## orthorhombic LiPt₅Cu₃ (031) surface in Pmmm
r2SCAN meta-GGA results
work function: 5.07 eV

## tetragonal Fe₃Co₂B₃ (101) surface in I4̄2m
r2SCAN meta-GGA results
work function: 4.78 eV

## L10 PdCd (101) surface
r2SCAN meta-GGA results
work function: 4.47 eV

## orthorhombic ScTiN (010) surface in Cmmm
r2SCAN meta-GGA results
work function: 3.46 eV

## Ru2GaP in P21, (101) surface
r²SCAN+rVV10 results
work function: 5.06 eV

## hexagonal Zr₃Ta₂Zn₃C (101̄2) surface in P6₃/mcm
DFT (PBEsol) results
work function: 4.05 eV

## hexagonal ThNi₂Ir₃ (213̄2) surface in P6/mmm, NSP calculation
r2SCAN meta-GGA results
work function: 4.31 eV

## orthorhombic Er₂RhSi₃ (011) surface in Fddd
r²SCAN+rVV10 results
work function: 3.83 eV